Computed values

Calculations on orthorhombic AgSn5 [#65] with r²SCAN yield a states at the Fermi level per eV per atom of its element (Ag 4d) of 0.064, a states at the Fermi level per eV per atom of its element (Sn 5s) of 0.094 and a states at the Fermi level per eV per atom of its element (Sn 5p) of 0.45.

Calculations on monoclinic RhTeS [#14] with r²SCAN yield a plasma frequency of 2.39 eV, a rms Fermi velocity of 2.52 ×10⁵ m/s, a resistivity times mean free path of 23.8 ×10⁻¹⁶ Ω m², a lowest plasma frequency of 2.28 eV, a highest plasma frequency of 2.57 eV and a resistivity times mean free path along best axis of 20.8 ×10⁻¹⁶ Ω m².

With r²SCAN, we obtain for monoclinic Ba2Ir2Sn2B [#12] an elastic constant (C46) of -0.1 GPa.

Calculations on tetragonal ZrTiPdAg [#99] with r²SCAN yield a nearest neighbours (Ti–Ag) of 2.77 Å and a nearest neighbours (Zr–Pd) of 2.79 Å.